Crystal & Space group & Case & Functional & Remark & Result \\
\hline
body-centered tetragonal In & - & Hg$_{\mathrm{In}}$, 1 of 32 replaced & r²SCAN & - & ⟨d$_{NN}$⟩ (dopant site, 12-fold coordination) 3.324 Å; relative change in mean atomic volume -0.198 % \\
barium hafnium oxide BaHf$_{2}$O$_{5}$ & #12 & Ca$_{\mathrm{Ba}}$ (12-fold site), 1 of 6 replaced & HSE06 & doubtful: the result may have an error that comes from the set-up or the analysis & ⟨d$_{NN}$⟩ (dopant site, 12-fold coordination) 2.858 Å \\
cubic BaZrO$_{3}$ & - & Sc$_{\mathrm{Ba}}$, 1 of 8 replaced & PBEsol & doubtful: the result may have an error that comes from the set-up or the analysis & ⟨d$_{NN}$⟩ (dopant site, 12-fold coordination) 2.859 Å \\
L12 TiCo$_{3}$ & - & Sn$_{\mathrm{Co}}$, 1 of 24 replaced & r²SCAN & doubtful: the cells may differ in a second way, such as a distortion that only some of them made, so their differences needn't come from the stated change & ⟨d$_{NN}$⟩ (dopant site, 12-fold coordination) 2.665 Å; relative change in mean atomic volume 2.377 % \\
α′-Ag3In & Pm-3m & Zn substituting for Ag, 1 in 24 & r²SCAN & - & ⟨d$_{NN}$⟩ (dopant site, 12-fold coordination) 2.932 Å; relative change in mean atomic volume -0.384 % \\
lanthanum germanide LaGe$_{3}$ & #166 & Si$_{\mathrm{Ge}}$ (12-fold site), 2.78% Si doping & r²SCAN & - & ⟨d$_{NN}$⟩ (dopant site, 12-fold coordination) 3.087 Å; relative change in mean atomic volume -0.168 % \\
rhombohedral perovskite KNbO$_{3}$ & - & Lu$_{\mathrm{K}}$, 1 of 7 replaced & r²SCAN & doubtful: the result may have an error that comes from the set-up or the analysis & ⟨d$_{NN}$⟩ (dopant site, 12-fold coordination) 2.751 Å \\
Ti$_{3}$Sn intermetallic & #221 & Fe$_{\mathrm{Ti}}$, 1 of 24 replaced & r²SCAN & - & ⟨d$_{NN}$⟩ (dopant site, 12-fold coordination) 2.896 Å; relative change in mean atomic volume 0.517 % \\
L12 AuCu$_{3}$ & #221 & In$_{\mathrm{Cu}}$, 16.7% In doping & r²SCAN & - & ⟨d$_{NN}$⟩ (dopant site, 12-fold coordination) 2.723 Å; relative change in mean atomic volume 9.618 % \\
lanthanum bismuth aluminum oxide LaBiAl$_{2}$O$_{6}$ & #44 & Ti$_{\mathrm{Bi}}$, 1 of 4 replaced & HSE06 & doubtful: the result may have an error that comes from the set-up or the analysis & ⟨d$_{NN}$⟩ (dopant site, 12-fold coordination) 2.557 Å \\
Pd$_{3}$In intermetallic & #221 & Fe$_{\mathrm{Pd}}$, 1 of 24 replaced & r²SCAN & - & ⟨d$_{NN}$⟩ (dopant site, 12-fold coordination) 2.794 Å; relative change in mean atomic volume -0.151 % \\
Ba3LaTi4O12 & P4/mmm & Hf substituting for Ba (site 2 of 3), 1 in 6 & r²SCAN & doubtful: the result may have an error that comes from the set-up or the analysis & ⟨d$_{NN}$⟩ (dopant site, 12-fold coordination) 2.645 Å \\